At the r2SCAN+rVV10 level, WCl5 on bare TiN(111) (Ti termination) (coverage 1.08 per nm², intact) (remark: the program warned about an electronic state; may include a change of the slab's magnetic state; the slab's magnetism is unchecked; the slab's magnetism is probably much exaggerated; at best metastable, as a reacted form is lower in r2SCAN+rVV10) shows a total Bader charge summed over the adsorbate atoms, net of nuclear charge of -2.97 e, a work function change upon adsorption of 0.55 eV and an adsorbate magnetic moment, Hirshfeld spin analysis, magnitude of 0.26 μ_B.
At the harmonic transition-state theory on r2SCAN+rVV10//rev-vdW-DF2 level, the elementary step MoO2I2* + * → MoO2I* + I* on Mo5Si3(110) with Si termination (remark: the same calculation in rev-vdW-DF2 missed its lab check on barriers; close to its periodic image, so may depend on the cell's size; it probably has a faster way to split; no saddle, as the path falls straight to the products) shows a log10(kf/s⁻¹) at 200 °C of 10.1, a log10(kf/s⁻¹) at 300 °C of 10.4, a log10(kf/s⁻¹) at 400 °C of 10.6, a log₁₀(k_−1/s⁻¹), reverse step, per site with θ = 1 for each reacting adsorbate, T = 300 °C of 3.6 and a log10 of the reactive uptake coefficient per gas-surface collision at T = 300 °C of 0.0.